Computed values

[HSE06] In₄Te₃N (Pm-3m, No. 221) (remark: doubtful: it includes the strain energy of another functional's geometry): ΔE_mix vs. Fm-3m InTe and Fm-3m InN = 540.8 meV per atom